Simulation summary

PBEsol predicts that Co in Fm-3m (in shear on (111) along [1-10], other stresses relaxed) has a strain normal to the plane (at 1.4% shear strain) of 0.0 %, a strain normal to the plane (at 3.5% shear strain) of 0.1 %, a strain normal to the plane (at 7% shear strain) of 0.2 %, a strain normal to the plane (at 10.5% shear strain) of 0.3 %, a strain normal to the plane (at 12.2% shear strain) of 0.4 % and a strain normal to the plane (at 14% shear strain) of 0.4 %.

r²SCAN gives the Si-Cl pair (Si on Ru's site and Cl off-centre on a vacant Ru site) in Ru in #194 (periodic simulation cell of 96 sites) (remark: this method missed its lab check on indium's pairs in Cu and Ag; may include binding to the vacancy beside Cl; the interaction reaches far, so further shells and periodic images may matter) a binding energy (of the most stable configuration found, positive if they attract) of 0.316 eV.

HSE06 on r2SCAN geometries gives an In atom (bonded to 6 O; 3.32 Å from the defect) at an O vacancy holding one H (charge -1; as H on metal; the missing O was bonded to 1 In and 3 Zn; nearest metals In at 1.7 Å, Zn at 1.9 Å, Zn at 2.0 Å, Zn at 2.2 Å and Zn at 3.1 Å) in a-In-Zn-O (cation ratio In:Zn = 1:3) (remark: such values missed their lab check, which had only other elements; a learned potential made the glass; it may ionize in a larger cell; metals trap two of the electrons, and in HSE06 such forms are almost never as stable as charge +1) a quadrupole coupling C_Q of ¹¹⁵In of 143 MHz.

harmonic transition-state theory on optB88-vdW//rev-vdW-DF2 predicts that the reaction Cu(hfac)2* → Cu(hfac)* + hfac* on Al-terminated θ-CuAl2(001) precovered with 21.9 Cu per nm² (1.83 nm² cell, hfac: hexafluoroacetylacetonate) (remark: the same calculation in rev-vdW-DF2 missed its lab check on clean surfaces' barriers; the surface itself rearranges; the layer rearranges into a lower form than its reference; it may split as it lands; counts from the reactant's rearranged layer; the layer is metastable; only an estimate, as no saddle converged; may be too fast, as any rise to the separated fragments isn't counted) has a log10 of the forward rate constant in s⁻¹ (200 °C) of 6.8, a log10 of the forward rate constant in s⁻¹ (300 °C) of 7.8 and a log10 of the forward rate constant in s⁻¹ (400 °C) of 8.5.

G₀W₀@r2SCAN + r2SCAN relaxation energies predicts that Sc replacing Be in wurtzite BeO (remark: less sure for a partly filled d or f shell; the host's gap may be too narrow; not converged with the cell's size; not checked against measurements) has a transition level above valence band (+1/0) of 7.70 eV.

HSE06 predicts that the Cd–Sc complex (Cd_Ga–Sc_Ga) in GaN (charge 0, spin 1/2, about Cs symmetry, nucleus: Sc with 4 N at 2.04 to 2.07 Å, part of the defect, 5.2 Å from the atom with the most spin) (remark: not checked against measurements) has a quadrupole coupling eQVzz/h of ⁴⁵Sc of -8.53 MHz and a field-gradient asymmetry η of 0.54.

PBEsol on HSE06 geometries gives the Al–N complex (Al_Si–N_O) in HfSiO₄ in I4₁/amd (charge +3, spin 1/2, about C1 symmetry, nucleus: O with 1 Si at 1.63 Å and 2 Hf at 2.14 to 2.22 Å, 3.14 Å from the atom with the most spin) an isotropic ¹⁷O hyperfine coupling a of -1.50 MHz, an axial ¹⁷O hyperfine coupling b (A∥ = a + 2b) of -1.19 MHz, a quadrupole coupling eQVzz/h of ¹⁷O of -2.21 MHz and a net spin on the atom (in its Voronoi cell) of 0.007 electrons.

r²SCAN predicts that the B–S complex (B_Ge–S_Ge) in Ge (at the measured lattice, charge +1, C3v symmetry, local vibrational mode: the highest of 2, 2-fold degenerate) has a share of the mode's kinetic energy (on the defect's B) of 0.92, a share of the mode's kinetic energy (on a Ge 2.09 Å from the defect's B, the highest in share of 3 such) of 0.03, a share of the mode's kinetic energy (on a Ge 2.09 Å from the defect's B, the 2nd highest in share of 3 such) of 0.03 and a share of the mode's kinetic energy (on a Ge 2.09 Å from the defect's B, the 3rd highest in share of 3 such) of 0.03.

r2SCAN-D4//ωB97X-D3(BJ) gives the gas-phase dissociative electron attachment e⁻ + CoCp(PMe3) → Co(PMe3)⁻ (as loosely held pieces) + Cp (remark: not checked against measurements; another form is lower in this method) a thermochemical threshold energy at 0 K of 3.96 eV.

HSE06 predicts that the In–Cu complex (In_Hf–Cuᵢ) in monoclinic HfO₂ (charge -1, spin 1/2, about C1 symmetry, nucleus: Cu with 3 O at 1.96 to 2.27 Å, 1 In at 2.58 Å and 3 Hf at 2.58 to 2.76 Å, part of the defect and with the most spin) (remark: this charge is never the stable one) has a net spin on the atom (in its Voronoi cell) of 0.264 electrons, a net s spin on the atom (in its PAW sphere) of 0.076 electrons, a net p spin on the atom (in its PAW sphere) of 0.033 electrons and a net d spin on the atom (in its PAW sphere) of 0.006 electrons.

TASK on r2SCAN geometries gives InSb:Te (F-43m, N_Te = 4.5×10²⁰ cm⁻³, 3.12% of Sb sites) (periodically arranged neutral impurities, cell dimensions from r2SCAN+rVV10 for the undoped crystal, no spin-orbit interaction) (remark: the same calculation in HSE06 missed its lab check; the sampled k-points may miss some valleys) a rise of the absorption edge (undoped host with as many electrons in jellium) of 1.076 eV, an optical effective mass (undoped host with as many electrons in jellium) of 0.191 m_e and a unscreened plasma energy (undoped host with as many electrons in jellium) of 1.80 eV.

harmonic transition-state theory on optB88-vdW//rev-vdW-DF2 gives the reaction Ni(EtCp)2* → Ni(EtCp)* + (EtCp)* on Ni/Si-terminated NiSi(111) precovered with 1.3 (EtCp) per nm² (1.54 nm² surface supercell) (remark: the same calculation in rev-vdW-DF2 missed its lab check on clean surfaces' barriers; any barrier to entering the layer is left out; DFT didn't follow the whole path) a log10 of the reaction probability per collision from the gas (300 °C, if the layer doesn't block it) of -0.2.

HSE06 on r2SCAN geometries gives In-doped GaN (P63mc, 6.25% of Ga sites substituted, 2.7×10²¹ cm⁻³) (periodic dopants in charge state q = 0, undoped lattice parameters from r2SCAN, w/o SOC) (remark: not checked against measurements) a dopant scattering potential for electrons (rms matrix element times cell volume, between states 0.61 Å⁻¹ apart and 1.21 eV from the band edge) of 42 eV Å³.

ωB97M-V//ωB97X-D3(BJ) predicts that the homogeneous gas-phase protolytic reaction between Mo(NH₂)₃Cl and NH₃ producing Mo(NH₂)₄ and HCl (remark: this method missed its lab check on transition metals' reaction enthalpies) has a reaction enthalpy at 298 K of 85.2 kJ/mol, a Gibbs energy of reaction at 100 °C and 1 bar of 97.8 kJ/mol, a Gibbs energy of reaction at 200 °C and 1 bar of 101.1 kJ/mol, a Gibbs energy of reaction at 300 °C and 1 bar of 104.4 kJ/mol and a Gibbs energy of reaction at 400 °C and 1 bar of 107.6 kJ/mol.

r2SCAN on HSE06 geometries predicts that Tc replacing Si in alpha-quartz SiO₂ (charge 0, spin 1/2, about C2 symmetry, nucleus: O with 2 Si at 1.61 to 1.62 Å, 3.44 Å from the atom with the most spin, mean of 2 alike) (remark: the ground state is unsure; in a test radical the isotropic part was over 25% off the all-electron value) has an isotropic ¹⁷O hyperfine coupling a of -0.40 MHz and an axial ¹⁷O hyperfine coupling b (A∥ = a + 2b) of -0.28 MHz.

LAK on r2SCAN geometries gives a Zn atom (bonded to 4 O at 1.87 to 2.11 Å) in a-Ga-Zn-O (cation ratio Ga:Zn = 1:5) (no defects, quench #5) (remark: such values missed their lab check; a learned potential made the glass) a quadrupole coupling C_Q of ⁶⁷Zn of 24.7 MHz.

optB88-vdW//rev-vdW-DF2 predicts that the reaction Pt(MeCp)(CH3)3* → Pt(MeCp)(CH3)2* + CH3* on Pt(111) (remark: this method puts whole depositions too far uphill; an adsorbate's ring lies on the surface, and has nearly left its metal) has a reaction energy (each species adsorbed separately) of -2.04 eV.

r2SCAN+rVV10 predicts that layered hexagonal (held flat) AlN with Li on 2.08% of the cation sites and Ti on 4.17% of the cation sites (stress-free, one quasi-random Al45Ti2LiN48 cell) (remark: not checked against measurements) has an energy relative to the wurtzite phase of 168.3 meV per formula unit.

PBEsol ΔSCF on r2SCAN+rVV10 geometries gives a C atom (in C2H5Zn; bonded to 3 H and C) of reacted ZnEt2 (split into C2H5Zn (on Ge) and C2H5 (on Si)) on clean, dimerized Si₀.₅Ge₀.₅(100) with p(2x2) dimer buckling (surface coverage 0.82 nm⁻²) (remark: not checked against measurements; one random arrangement of the alloy; other products may be lower) a core-level C 1s binding-energy shift (relative to C bonded to 3 H and C in gaseous ZnEt2) of -1.01 eV.

HISS predicts that Y replacing Ti in anatase TiO₂ in I4₁/amd (spin magnetic moments of 1 and 0 μB in charge states 0 and -1, respectively) (remark: the same atoms are lower as another defect; this method missed its lab check) has a transition level above valence band (0/-1) of 1.59 eV and a transition level below conduction band (0/-1) of 2.88 eV.

optB88-vdW//rev-vdW-DF2 gives RhCl(PF₃)₂ on Rh(211) with 11.2 preadsorbed B atoms per nm² (1.78 nm² surface supercell) (remark: the same calculation in rev-vdW-DF2 missed its lab check on clean surfaces; the surface itself rearranges; a bond is so stretched that an adsorbate may be little more than its pieces; it may split as it lands) an adsorption energy (negative if bound) of -4.02 eV.

RPBE predicts that an O vacancy near the interface of HfSiO4 on Si(001) (0.9 Å into the amorphous HfSiO4 from interface 1, the upper (001) face of Si against HfSiO4, total charge 0, reaction: Si-Si + H2 → Si-H + H-Si) (remark: one path at one site in one model; not checked against measurements) has an energy of the initial state relative to the neutral site alone and H2 in the gas of 0.52 eV, an energy of the transition state relative to the neutral site alone and H2 in the gas of 1.93 eV and an energy of the final state relative to the neutral site alone and H2 in the gas of 0.21 eV.

r2SCAN+rVV10 predicts that the etch step (*Si)2SiCl2 + H(g) → (*Si)SiHCl2 + *Si• (H• breaking the Si-Si back bond; once the site has reacted with 1 Cl2) on Si(111), with one Cl on each top Si atom (1.15 nm² cell) (remark: an adsorbed atom starts beneath the surface; includes the strain of a crowded layer; its electronic state is in doubt; the path was followed in a higher electronic state) has a length of the new Si-H bond in the product of 1.47 Å.

HSE06 on r2SCAN geometries predicts that an O atom (bonded to 1 Ga and 2 Zn; 2.86 Å from the defect) at interstitial H (charge -1; as H on metal; nearest metals In at 1.8 Å, Zn at 2.1 Å, Ga at 2.7 Å, Zn at 3.1 Å and Ga at 3.5 Å) in amorphous In-Ga-Zn oxide (In:Ga:Zn = 3:2:1) (remark: such values missed their lab check; a learned potential made the glass; usually not the lowest form at this charge) has a quadrupole coupling C_Q of ¹⁷O of 4.86 MHz.